r2SCAN+SOC predicts that a neutral selenium-on-lead antisite defect (site 2 of 5) in Pb5Sn3SSe7 (space group Pm, monoclinic) (32-atom cell, μ_i = μ_i(pure element)) (remark: doubtful: it includes the strain energy of another functional's geometry) has a defect formation enthalpy ΔH_f of 1.92 eV.
MS-PBEl gives a neutral zinc-on-silicon antisite defect in Y3PdZn3Si2 (space group P31m, trigonal) (27-atom cell, μ_i = μ_i(pure element)) (remark: doubtful: it includes the strain energy of another functional's geometry) a defect formation enthalpy ΔH_f of 0.89 eV.
TM predicts that Ta2VO6 (space group P-31m, trigonal) has a maximum atom-resolved spin moment of 2.422 μB.
rVV10 predicts that a bismuth atom occupying a selenium lattice site (site 1 of 4) in vanadium(IV) selenide (VSe2) (space group P-6m2, hexagonal) (1 in every 24 substituted) has a mean density of states in a window of roughly ±0.4 eV centred on E_F of 0.542 states/eV per atom, a near-E_F spin polarization of -38.59 %, a net spin magnetic moment per cell of 10.2 μB and a maximum atom-resolved spin moment of 0.919 μB.